Computed values

Within r2SCAN+rVV10, B1 C1 Nd2 (space group C2/m) is found to have a rigidity modulus of 26.5 GPa, an E of 67.9 GPa, a Poisson ratio (ν) of 0.28, a ρ of 5.96 g cm⁻³, a bulk modulus (K) of 47.5 GPa and a universal elastic anisotropy (A_U) of 2.9. Within DFT (r2SCAN), Mg2 Zn1 (space group I4/mcm) is found to have an optical reflectivity R at 450 nm of 84 %, an optical reflectivity R at 550 nm of 85 %, an optical reflectivity R at 633 nm of 84 % and an optical reflectivity R at 650 nm of 84 %. Within DFT (r2SCAN), Ag5SeO6 (space group C2/m) is found to have an average net Bader charge per Ag atom of 0.71 e, an average net Bader charge per Se atom of 2.73 e and an average net Bader charge per O atom of -1.04 e. Mg2 Pt2 Zn3 (space group C2/m) was studied in DFT (r2SCAN), where its closest Zn–Zn contact distance equals 2.62 Å, its d_NN(Pt–Zn) equals 2.65 Å and its closest Mg–Mg contact distance equals 2.71 Å. Fe2 S4 V1 (space group P-1) was studied in DFT (r2SCAN), where its average net Bader charge per Fe atom equals 1.20 e, its average net Bader charge per V atom equals 1.48 e and its average net Bader charge per S atom equals -0.97 e. Zn2TiON2 (space group Cmc21) was studied in DFT (r2SCAN), where its average Bader volume of Zn equals 11.0 Å3, its average Bader volume of Ti equals 8.5 Å3, its average Bader volume of O equals 13.7 Å3 and its average Bader volume of N equals 14.2 Å3. Mn2 Ni3 Pt3 (space group Pmmm) was studied in DFT (r2SCAN), where its d_NN(Mn–Ni) equals 2.59 Å and its d_NN(Ni–Pt) equals 2.59 Å. ordered La3In0.5Ga0.5 (space group P4/mmm) was studied in DFT (r2SCAN), where its optical reflectivity R at 450 nm equals 65 %, its optical reflectivity R at 550 nm equals 69 %, its optical reflectivity R at 633 nm equals 68 % and its optical reflectivity R at 650 nm equals 67 %. Pd1 Pt2 Sc5 (space group Pbam) was studied in DFT (r2SCAN), where its optical reflectivity R at 450 nm equals 35 %, its optical reflectivity R at 550 nm equals 47 %, its optical reflectivity R at 633 nm equals 52 % and its optical reflectivity R at 650 nm equals 53 %. Within DFT (r2SCAN), Ir4 Nb5 Zn1 (space group P4/mmm) is found to have an ε″ (interband, 0.5 eV) of 74, an ε″ (interband, 0.75 eV) of 41, an ε″ (interband, 1 eV) of 28, an ε″ (interband, 1.25 eV) of 14, an ε″ (interband, 1.5 eV) of 14 and an ε″ (interband, 2 eV) of 26. Within DFT (r2SCAN), Cu3 Pd2 Y2 (space group C2/m) is found to have an ε″ (interband, 3 eV) of 10 and an ε″ (interband, 5 eV) of 6.3. La1 Zn13 (space group Fm-3c) was studied in DFT (r2SCAN) (remark: metallic, and in good metals electrons carry most of the heat), where its Pugh's ratio B/G equals 1.90, its speed of longitudinal sound waves equals 4.61 km s⁻¹, its transverse sound velocity equals 2.56 km s⁻¹, its average elastic wave velocity v_m equals 2.85 km s⁻¹, its Debye temp. equals 340 K and its minimum lattice thermal conductivity equals 0.87 W m⁻¹ K⁻¹. Ba1 Ga1 Ge1 (space group P63/mmc) was studied in DFT (r2SCAN), where its small-sphere absorption in water over the 400–700 nm range equals 12 μm²/μm³ and its small-sphere absorption in water over the 700–1350 nm range equals 7.3 μm²/μm³. P1 Te5 Zr4 (space group C2/m) was studied in r2SCAN+rVV10, where its unscreened Drude plasma frequency ħω_p equals 2.26 eV, its minimum Drude plasma frequency over polarization directions equals 1.05 eV, its lowest volume plasmon energy E_p equals 18.12 eV, its α_s (opaque sample) equals 55 %, its luminous transmittance T_lum for a 10 nm thin film equals 34 % and its spectral width of the hyperbolic regime equals 0.32 eV. In2 La1 Mg2 (space group I4/mmm) was studied in DFT (r2SCAN), where its K_0 equals 51 GPa. GdB2 (space group P6/mmm) was studied in DFT (r2SCAN), where its unsigned quadrupole coupling constant (QCC) of B equals 0.468 MHz and its max. NQR freq. (B) equals 0.234 MHz. Li7 O12 Ti5 (space group P1) was studied in r2SCAN+U, where its d_NN(Ti–O) equals 1.95 Å and its d_NN(Li–O) equals 2.06 Å. Al1 Ta1 Zr1 (space group Imma) was studied in DFT (r2SCAN), where its plasma energy ħω_p equals 3.64 eV, its RMS Fermi velocity equals 3.18 ×10⁵ m/s, its ρ_0λ product equals 12.8 ×10⁻¹⁶ Ω m², its smallest principal plasma frequency equals 3.54 eV, its largest principal plasma frequency equals 3.77 eV and its ρλ along the most favorable axis equals 12.1 ×10⁻¹⁶ Ω m². Within DFT (r2SCAN), the 193Ir Mössbauer parameters of Ir4 Mo1 Nb3 (space group Pmmm) is found to have an average isomer shift relative to Ir metal of 1.07 mm/s. Co4 Se8 Zn1 (space group F-43m) was studied in DFT (r2SCAN), where its average net Bader charge per Zn atom equals 0.75 e, its average net Bader charge per Co atom equals 0.57 e and its average net Bader charge per Se atom equals -0.38 e. Y2Pd3Al5 (space group Cmc21) was studied in DFT (r2SCAN), where its Y 4d projected DOS at the Fermi level (states/eV per Y atom) equals 0.66, its Pd 4d projected DOS at the Fermi level (states/eV per Pd atom) equals 0.14 and its Al 3p projected DOS at the Fermi level (states/eV per Al atom) equals 0.34. FeNi2Ir (space group Pmmn) was studied in DFT (r2SCAN), where its (ρλ)_max (worst transport axis) equals 15.9 ×10⁻¹⁶ Ω m² and its transport spin polarisation equals 56 %. Within DFT (r2SCAN), K2 N1 O2 P1 (space group Cmcm) is found to have a cell volume per atom of 16 Å³/atom. Within DFT (r2SCAN), Ag1 Pd2 Sr5 (space group I4/mcm) is found to have an ε″ (interband, 3 eV) of 4.9 and an ε″ (interband, 5 eV) of 2.5. ordered NiGe0.75Si0.25 (space group Pm) was studied in DFT (r2SCAN), where its d_NN(Ni–Si) equals 2.26 Å and its d_NN(Ni–Ge) equals 2.32 Å. Pd4 Sn4 Sr3 (space group C2/m) was studied in DFT (r2SCAN), where its plasma energy ħω_p equals 3.77 eV, its RMS Fermi velocity equals 5.61 ×10⁵ m/s, its ρ_0λ product equals 20.4 ×10⁻¹⁶ Ω m², its smallest principal plasma frequency equals 2.39 eV, its largest principal plasma frequency equals 4.58 eV and its ρλ along the most favorable axis equals 14.3 ×10⁻¹⁶ Ω m². Within DFT (r2SCAN), Fe1 W3 (space group Cmmm) is found to have a N(E_F) of 0.49 per eV per atom. CaCuGeO4·H2O (space group P21/c) was studied in hybrid DFT (HSE06), where its computed energy band gap equals 4.2 eV. Within DFT (r2SCAN), Fr1 Lu1 Mn1 Se3 (space group Cmcm) is found to have a critical temperature for antiferromagnetic order of 113 K, a mean-field ordering temperature of 254 K, a Weiss temperature θ_W of -314 K, a magnon band width of 30 meV and a max. magnon speed of 19 km s⁻¹. Within DFT (r2SCAN), ordered Mg0.8Zn0.2Au (space group P4/mmm) is found to have an unscreened Drude plasma frequency ħω_p of 8.33 eV, a minimum Drude plasma frequency over polarization directions of 7.84 eV, a −ε′/ε″ (633 nm) of 1.7, an α_s (opaque sample) of 15 %, a luminous transmittance T_lum for a 10 nm thin film of 21 % and a spectral width of the hyperbolic regime of 0.00 eV. Cu1 La1 Mg1 (space group Pmma) was studied in DFT (r2SCAN), where its average Bader volume of La equals 26.7 Å3, its average Bader volume of Mg equals 14.0 Å3 and its average Bader volume of Cu equals 31.9 Å3. Ba2Zn3As2O2 (space group I4/mmm) was studied in DFT (r2SCAN), where its stiffness matrix element C11 equals 144 GPa, its stiffness matrix element C12 equals 59.4 GPa, its stiffness matrix element C13 equals 40.2 GPa, its stiffness matrix element C33 equals 86.3 GPa, its stiffness matrix element C44 equals 43.4 GPa and its stiffness matrix element C66 equals 57.3 GPa.